First-principles data

hexagonal zirconium disulfide (P63mc, hexagonal) by r²SCAN+D3(BJ) -> highest Gamma-point phonon wavenumber of the calculated cell 354.2 cm⁻¹
CsRbAs2H2 (Cm) by r²SCAN -> highest Gamma-point phonon wavenumber of the calculated cell 2035 cm⁻¹, mixing energy relative to CsAsH and RbAsH in the C2/m structure 5.367 meV/atom
monoclinic Sr2ZnAsSb (P21/m, monoclinic) by HSE -> highest Gamma-point phonon wavenumber of the calculated cell 261.0 cm⁻¹
cubic K2RbIrH6 (Fm-3m, cubic) by r²SCAN -> highest Gamma-point phonon wavenumber of the calculated cell 2145 cm⁻¹
orthorhombic ordered BeTe0.75Se0.25 (Amm2, orthorhombic) by r²SCAN+D3(BJ) -> highest Gamma-point phonon wavenumber of the calculated cell 531.2 cm⁻¹, mixing energy relative to BeSe and BeTe in the P42/mnm structure 27.15 meV/atom
rhombohedral Rb2K2BeP2 (R-3m, rhombohedral) by HSE -> highest Gamma-point phonon wavenumber of the calculated cell 868.9 cm⁻¹
SrCaGe2 (Amm2) by MACE-MPA-0 (machine-learned potential) -> highest Gamma-point phonon wavenumber of the calculated cell 193.6 cm⁻¹, mixing energy relative to SrGe and CaGe in the Cmcm structure 11.78 meV/atom
orthorhombic AgHg2BSe2S2 (Pmn21, orthorhombic) by PET-MAD-S 1.6 (machine-learned potential) -> highest Gamma-point phonon wavenumber of the calculated cell 617.7 cm⁻¹, mixing energy relative to AgHg2BS4 and AgHg2BSe4 in the Pmn21 structure -6.458 meV/atom